DFT results

Q: What does DFT-r2SCAN give for HfTi4Ru in No. 12?
A: The cell volume per atom is 17.1 Å³/atom.

Task: estimate the DFT-r2SCAN result for Y5Pt2Sb in No. 140.
Answer: 4d-projected local density of states at the Fermi level per eV per yttrium atom 0.87, 5d-projected local density of states at the Fermi level per eV per platinum atom 0.13, 5s-projected local density of states at the Fermi level per eV per antimony atom 0.015 and 5p-projected local density of states at the Fermi level per eV per antimony atom 0.13

Task: estimate the DFT-r2SCAN result for Zr3Rh2CuAl3 in No. 189.
Answer: zirconium electric field gradient (V_zz) 5.72 ×10²¹ V/m², asymmetry parameter η of the Zr EFG tensor 0.09, absolute value of eQV_zz/h at the zirconium nucleus 24.4 MHz, highest NQR transition frequency for Zr 7.29 MHz, rhodium electric field gradient (V_zz) 17.6 ×10²¹ V/m² and asymmetry parameter η of the Rh EFG tensor 0.00

Q: What does r2SCAN+rVV10 give for MnZrTe3 in No. 11?
A: The effective electron mass in the b direction is 0.44 m0, the m_e* along [101] is 0.66 m0 and the m_e* along [10−1] is 1.3 m0.

Q: What does r2SCAN+U give for V2O(BO3) in No. 14?
A: The elastic modulus c46 is 9.7 GPa.

Q: What does DFT-r2SCAN give for SrAu10Ga2 in No. 69?
A: The distance between the nearest gold and gallium atoms is 2.71 Å, the nearest-neighbour Au–Au distance is 2.76 Å and the distance between the nearest strontium and gold atoms is 3.19 Å.

Q: What does DFT-r2SCAN give for V6CrNi in No. 65?
A: The saturation magnetic polarisation J_s is 0.038 T and the spin polarization ratio at the Fermi level is 24 %.

Task: estimate the DFT-r2SCAN result for CaLa3Ni8 in R3m.
Answer: mean Bader atomic volume of calcium 12.1 Å³, mean Bader atomic volume of lanthanum 19.6 Å³ and mean Bader atomic volume of nickel 15.0 Å³

Q: What does DFT-r2SCAN give for Hf2FeGe in No. 11?
A: The occupation n_5d per Hf atom is 3.1, the band center ε_5d − E_F of occupied Hf states is -2.16 eV, the occupation n_3d per Fe atom is 6.8, the band center ε_3d − E_F of occupied Fe states is -2.15 eV, the occupation n_4s per Ge atom is 1.3 and the band center ε_4s − E_F of occupied Ge states is -9.35 eV.

Task: estimate the r2SCAN+rVV10 result for CuC10N3H9Cl2 in No. 5.
Answer: shear modulus μ 6.9 GPa, elastic modulus 17.9 GPa, Poisson's ratio σ 0.30, mass per unit volume 1.90 g/cc, bulk modulus B 13.8 GPa and universal anisotropy 2.5

Q: What does DFT-r2SCAN give for Ti3CuGa2 in Cmmm?
A: The 3d-projected local density of states at the Fermi level per eV per titanium atom is 0.65, the 3d-projected local density of states at the Fermi level per eV per copper atom is 0.11, the 4s-projected local density of states at the Fermi level per eV per gallium atom is 0.006 and the 4p-projected local density of states at the Fermi level per eV per gallium atom is 0.20.

Task: estimate the DFT-r2SCAN result for SrMgPt4 in F-43m.
Answer: absorption cross section per unit volume of a small sphere in water from 400 to 700 nm 20 μm²/μm³ and absorption cross section per unit volume of a small sphere in water from 700 to 1350 nm 4.9 μm²/μm³

Task: estimate the r2SCAN + SOC result for C7H7ClN2 in No. 2.
Answer: spin splitting ΔE_VB 0.00 meV, coefficient α of the SOC-induced valence-band spin splitting 0.00 eV Å, conduction-band spin splitting Δ_c 0.00 meV and CB spin-splitting coefficient α 0.00 eV Å

Q: What does DFT-r2SCAN give for TlLaO in P4/nmm?
A: The intensity reflection coefficient at 450 nm is 57 %, the intensity reflection coefficient at 550 nm is 61 %, the intensity reflection coefficient at 633 nm is 57 % and the intensity reflection coefficient at 650 nm is 56 %.

Q: What does r2SCAN+rVV10 give for TiTaTe4 in C2/m?
A: The real part of the relative permittivity at 633 nm is 3.4 and the imaginary part of the dielectric function at 633 nm is 6.2.

Task: estimate the r2SCAN shifted to the HSE06 gap + SOC result for CdTe (cadmium telluride).
Answer: absorption coefficient at 589 nm from direct transitions 4.0 per μm and limiting efficiency of a 0.5-micrometre-thick solar cell based on the direct absorption spectrum 29.8 %